Calculated properties

r2SCAN+rVV10 predicts that rutile TiO2 with 1 B for Ti and 1 interstitial H in 8 formula units (lowest arrangement found, stress-free, space group P1, the ideal rutile cell's axes a ≤ b) (remark: not checked against measurements) has an a-axis lattice constant of 4.587 Å, a cell length b of 4.674 Å, a unit-cell edge length c of 2.913 Å, a V/Z of 31.22 Å3 and a max(abs(α − 90°), abs(β − 90°), abs(γ − 90°)) of 0.6 °.
GGA-PBEsol gives layered hexagonal Al0.75Sc0.25N doped with 16.7 cat% La, held flat (clamped to the wurtzite phase's (0001) plane at 0% biaxial strain, one quasi-random Al28Sc12La8N48 cell) (remark: not checked against measurements) an a-axis lattice constant of 3.367 Å and a cell parameter c of 4.833 Å.
r2SCAN+rVV10 gives planar-constrained hexagonal h-GaN doped with Ge on 12.5% of cation sites and charge-balanced by 4.17% cation vacancies (stress-free, one quasi-random Ga40Ge6N48 cell) (remark: not checked against measurements) an a-axis lattice constant of 3.286 Å and a cell parameter c of 4.707 Å.
GGA-PBEsol predicts that rutile TiO2 with 2 Bi for Ti and 1 O vacancy in 12 formula units (lowest arrangement found, stress-free, space group Pm, the ideal rutile cell's axes a ≤ b) (remark: not checked against measurements; the rutile cell is partly reconstructed; the rutile cell can't hold a distortion that may lower it) has an a-axis lattice constant of 4.667 Å, a cell length b of 4.667 Å, a unit-cell edge length c of 3.149 Å, a V/Z of 33.97 Å3 and a max(abs(α − 90°), abs(β − 90°), abs(γ − 90°)) of 4.7 °.
r²SCAN predicts that layered hexagonal AlN doped with 8.33 cat% La, held flat (stress-free, one quasi-random Al44La4N48 cell) (remark: not checked against measurements) has an a-axis lattice constant of 3.369 Å and a cell parameter c of 4.341 Å.
r2SCAN+rVV10 predicts that wz-AlN with a cation-site Sc concentration of 4.17% (stress-free, one quasi-random Al46Sc2N48 cell) has an a-axis lattice constant of 3.122 Å and a cell parameter c of 4.983 Å.
GGA-PBEsol gives a rutile TiO2 supercell (8 formula units) with 2 V substituting for Ti and 2 N for O (lowest arrangement found, stress-free, space group P1, the ideal rutile cell's axes a ≤ b) (remark: not checked against measurements) an a-axis lattice constant of 4.602 Å, a cell length b of 4.611 Å, a unit-cell edge length c of 2.930 Å, a V/Z of 31.08 Å3 and a max(abs(α − 90°), abs(β − 90°), abs(γ − 90°)) of 0.4 °.
GGA-PBEsol predicts that TiO2 (rutile) ((111) film strained 50% of the way to the lattice of RuO2, space group C2/m, the ideal rutile cell's axes a ≤ b) (remark: not checked against measurements) has an a-axis lattice constant of 4.566 Å, a cell length b of 4.566 Å, a unit-cell edge length c of 2.954 Å, a V/Z of 30.79 Å3 and a max(abs(α − 90°), abs(β − 90°), abs(γ − 90°)) of 0.9 °.
GGA-PBEsol gives wurtzite-type AlN with calcium substituted on 8.33% and titanium on 8.33% of the cation sites ((0001) film at -2% biaxial strain, one quasi-random Al40Ca4Ti4N48 cell) (remark: not checked against measurements) an a-axis lattice constant of 3.123 Å and a cell parameter c of 5.101 Å.
HSE predicts that lanthanum- and titanium-doped Pca2_1 HfO2 with the two dopants on 12.5% and 6.25% of the cation sites respectively and 3.12% of the O sites vacant for charge compensation (stress-free, one quasi-random Hf26La4Ti2O62 cell) (remark: not checked against measurements; the polar phase is strongly distorted) has an a-axis lattice constant of 5.309 Å, a b-axis length of 5.123 Å and a cell parameter c of 5.127 Å.
GGA-PBEsol gives layered hexagonal Al0.75Sc0.25N doped with 2.08 cat% Gd, held flat (stress-free, one quasi-random Al35Sc12GdN48 cell) (remark: not checked against measurements) an a-axis lattice constant of 3.418 Å and a cell parameter c of 4.263 Å.
DFT-LDA predicts that rutile TiO2 with 7 Ge for Ti in 8 formula units (one quasi-random cell, stress-free, space group Immm, the ideal rutile cell's axes a ≤ b) (remark: not checked against measurements) has an a-axis lattice constant of 4.405 Å, a cell length b of 4.405 Å, a unit-cell edge length c of 2.877 Å, a V/Z of 27.92 Å3 and a max(abs(α − 90°), abs(β − 90°), abs(γ − 90°)) of 0.2 °.